Calculated properties

At the r2SCAN level, Li4Mg2GeSi3Te4S8 (P1) shows a V/N of 24.5 Å^3/atom.